With DFT-r2SCAN, we obtain for Zr4CO (P2/m) a B_0 of 146 GPa.
With DFT-PBEsol, we obtain for Pt2AuZn (Pmm2) (on the lattice of Pt2CuZn) a calculated band gap E_g of 0.00 eV.
With HISS, we obtain for NbAg4 (I4/m) (biaxially strained by -3% in the (001) plane) a V/N of 17.1 A^3/atom.
Calculations on ordered Ga0.2Al0.8N (Imm2) (uniaxial strain ε = +0.5% along [100]) with DFT-r2SCAN yield a strain-induced change in total energy of 0.202 meV per atom and an axial stress under uniaxial loading (tensile positive) of 1.661 GPa.
Calculations on La4Mg3Ga (R-3m) (uniaxial strain ε = -1.5% along [1-100]) with HSEsol yield a calculated band gap E_g of 0.00 eV.
With DFT-PBEsol, we obtain for Ag3In (Pmm2) (remark: doubtful: the cells may differ in a second way, such as a distortion that only some of them made, so their differences needn't come from the stated change) an electron-phonon interaction constant lambda of 0.271 and an electronic mean free path at T = 300 K of 20.33 nm.
Calculations on Cs2RhF5 (P4/mmm) with DFT-HSE06 yield a V/N of 22.5 A^3/atom.
With DFT-r2SCAN, we obtain for Ag3AlGa2S6 (P31m) a V/N of 18.7 A^3/atom.